Simulation summary

Ti substituting for Ru at the coincidence interface of RuAl(110) with N-terminated TiN(111), most stable site, one solute atom per 1.64 nm², matched at 13:21 surface cells, rotated by 11.3°, TiN strained by 1.7% and -1.2% / r²SCAN (remark: an idealized interface, with no sites tried inside the TiN) / nearest N neighbour distance from the Ti solute 1.96 Å / nearest Al neighbour distance from the Ti solute 2.62 Å / q_Bader of the Ti solute 1.57 e / volume of the Voronoi polyhedron around the Ti solute 12.1 Å³